Calculated properties

We ran GGA-PBEsol on Pb₂ZrSnO₆ (Fm3̄m, #225) (at 2.5 GPa) and found that its volume is 13.6 Å³/atom. When Pb₂NbTiO₆ (P4/mmm, #123) is calculated with MS2, the volume is 12.8 Å³/atom.